DFT results

formula	system	method	remark	result
adsorbed Cl atom on the Ir(100) surface	chlorine in the energetically favored site, area density 1.7 nm⁻²	rev-vdW-DF2	the real surface reconstructs, unlike this one	maximum host-atom displacement Δr<sub>max</sub> 0.10 Å; elastic strain energy stored in the host lattice 0.11 eV
subsurface interstitial O under the Ni-terminated δ-Ni2Si(100) surface	axes b < a < c, the most weakly bound atom of an adsorbed layer of 9.6 O atoms/nm² (5 per cell), with the others left on the surface, most stable site up to 2.15 Å deep	rev-vdW-DF2	a host atom moved far off its site; metastable, as a structure with a displaced host atom lies lower	magnitude of the largest host-atom displacement from all O in the simulation cell 1.02 Å; O-induced host strain energy (supercell total for all O atoms) 3.25 eV
the transition state for diffusion of F into the Mo(110) surface	the most weakly bound atom of an adsorbed layer of 5.3 F atoms/nm² (3 per cell), with the others left on the surface, between its most stable site on the surface and that 2.15 to 4.3 Å deep	rev-vdW-DF2	the saddle leads to a state with another adatom moved	magnitude of the largest host-atom displacement from all F in the simulation cell 0.53 Å; F-induced host strain energy (supercell total for all F atoms) 3.19 eV
adsorbed N atom on the Rh(110) surface	nitrogen in the energetically favored site, area density 1.6 nm⁻²	rev-vdW-DF2	-	maximum host-atom displacement Δr<sub>max</sub> 0.09 Å; elastic strain energy stored in the host lattice 0.12 eV
transition state of hydrogen in-diffusion at the aluminum-terminated Al<sub>3</sub>Ta(110) surface	H coverage 1.4 × 10¹⁴ cm⁻², lowest-energy adsorption site ↔ lowest-energy subsurface site no deeper than 2.15 Å	rev-vdW-DF2	-	maximum host-atom displacement Δr<sub>max</sub> 0.33 Å; elastic strain energy stored in the host lattice 0.38 eV
interstitial N in the Cu(100) subsurface	N coverage of 1.7 atoms/nm², most favorable site at most 2.15 Å beneath the surface	rev-vdW-DF2	-	maximum host-atom displacement Δr<sub>max</sub> 0.31 Å; elastic strain energy stored in the host lattice 0.54 eV
interstitial H in the Ru(0001) subsurface	weakest-bound of 6 H_ads per cell (10.5 nm⁻²) taken to its lowest-energy site with depth between 2.15 and 4.3 Å, the rest remaining H_ads	rev-vdW-DF2	-	magnitude of the largest host-atom displacement from all H in the simulation cell 0.07 Å; H-induced host strain energy (supercell total for all H atoms) 0.20 eV
atomic oxygen adsorbed on the aluminum-terminated (110) surface of Al<sub>3</sub>Ti	most favorable site of the most weakly adsorbed atom at a surface coverage of 10.0 O atoms per nm² (7 per supercell), the rest left on the surface	rev-vdW-DF2	the layer reconstructs the surface, and other reconstructions may be lower; metastable, as a structure with one of the layer's atoms under the surface lies lower	magnitude of the largest host-atom displacement from all O in the simulation cell 1.25 Å; O-induced host strain energy (supercell total for all O atoms) 2.57 eV
TS geometry for migration of atomic hydrogen into the CoSi(100) surface terminated by both Co and Si	the most weakly bound atom of an adsorbed layer of 10.3 H atoms/nm² (8 per cell), with the others left on the surface, between its most stable site up to 2.15 Å deep and that 2.15 to 4.3 Å deep	rev-vdW-DF2	-	magnitude of the largest host-atom displacement from all H in the simulation cell 0.38 Å; H-induced host strain energy (supercell total for all H atoms) 0.86 eV
interstitial C in the subsurface of Al/Sc-terminated Al<sub>3</sub>Sc(111)	C coverage of 1.1 atoms/nm², most favorable site 2.15 to 4.3 Å beneath the surface	rev-vdW-DF2	run without spin, though it may be magnetic	maximum host-atom displacement Δr<sub>max</sub> 0.20 Å; elastic strain energy stored in the host lattice 0.19 eV
interstitial hydrogen just below the aluminum-terminated (100) surface of RuAl	weakest-bound of 7 H_ads per cell (9.8 nm⁻²) taken to its lowest-energy site with depth between 2.15 and 4.3 Å, the rest remaining H_ads	rev-vdW-DF2	-	magnitude of the largest host-atom displacement from all H in the simulation cell 0.30 Å; H-induced host strain energy (supercell total for all H atoms) 0.88 eV
subsurface interstitial O under the ferromagnetic Ni(111) surface	O coverage of 2.1 atoms/nm², most favorable site 2.15 to 4.3 Å beneath the surface	rev-vdW-DF2	-	maximum host-atom displacement Δr<sub>max</sub> 0.22 Å; elastic strain energy stored in the host lattice 0.83 eV
subsurface interstitial O under the Si-terminated NiSi2(111) surface	2.0 O atoms/nm², most stable site up to 2.58 Å deep	rev-vdW-DF2	-	maximum host-atom displacement Δr<sub>max</sub> 0.65 Å; elastic strain energy stored in the host lattice 1.69 eV
interstitial C in the Ta(110) subsurface	C coverage of 1.6 atoms/nm², most favorable site at most 2.15 Å beneath the surface	rev-vdW-DF2	-	maximum host-atom displacement Δr<sub>max</sub> 0.62 Å; elastic strain energy stored in the host lattice 1.15 eV
transition state of oxygen in-diffusion at the silicon-terminated CoSi<sub>2</sub>(111) surface	the most weakly bound atom of an adsorbed layer of 10.1 O atoms/nm² (5 per cell), with the others left on the surface, between its most stable site up to 2.58 Å deep and that 2.58 to 5.16 Å deep	rev-vdW-DF2	the layer reconstructs the surface, and other reconstructions may be lower; the saddle leads to a state with a displaced host atom	magnitude of the largest host-atom displacement from all O in the simulation cell 2.21 Å; O-induced host strain energy (supercell total for all O atoms) 5.42 eV
subsurface interstitial F under the Si-terminated C54-TiSi2(111) surface	axes a < b < c, the most weakly bound atom of an adsorbed layer of 4.4 F atoms/nm² (3 per cell), with the others left on the surface, most stable site up to 2.15 Å deep	rev-vdW-DF2	the clean surface is partly reconstructed	magnitude of the largest host-atom displacement from all F in the simulation cell 0.84 Å; F-induced host strain energy (supercell total for all F atoms) 1.97 eV
interstitial O in the subsurface of Ni/Si-terminated NiSi(111)	axes b < a < c, the most weakly bound atom of an adsorbed layer of 10.4 O atoms/nm² (8 per cell), with the others left on the surface, most stable site up to 2.15 Å deep	rev-vdW-DF2	the layer reconstructs the surface, and other reconstructions may be lower; metastable, as a structure with another adatom moved lies lower	magnitude of the largest host-atom displacement from all O in the simulation cell 1.92 Å; O-induced host strain energy (supercell total for all O atoms) 5.52 eV
subsurface interstitial H under the Pd(111) surface	1.7 H atoms/nm², most stable site 2.15 to 4.3 Å deep	rev-vdW-DF2	-	maximum host-atom displacement Δr<sub>max</sub> 0.04 Å; elastic strain energy stored in the host lattice 0.04 eV
interstitial O in the Pt(111) subsurface	O coverage of 2.1 atoms/nm², most favorable site at most 2.15 Å beneath the surface	rev-vdW-DF2	-	maximum host-atom displacement Δr<sub>max</sub> 0.61 Å; elastic strain energy stored in the host lattice 1.50 eV
transition state of boron in-diffusion at the silicon-terminated TaSi<sub>2</sub>(10-12) surface	B coverage 1.0 × 10¹⁴ cm⁻², lowest-energy adsorption site ↔ lowest-energy subsurface site no deeper than 2.15 Å	rev-vdW-DF2	-	maximum host-atom displacement Δr<sub>max</sub> 0.76 Å; elastic strain energy stored in the host lattice 0.59 eV
the transition state for diffusion of B into the Al-terminated θ-CuAl2(001) surface	1.4 B atoms/nm², between its most stable site on the surface and that up to 2.15 Å deep	rev-vdW-DF2	-	maximum host-atom displacement Δr<sub>max</sub> 0.69 Å; elastic strain energy stored in the host lattice 0.53 eV